DFT results

crystal	symmetry	functional	volume [Å³/atom]
SnPbSe$_2$	Amm2	rVV10	29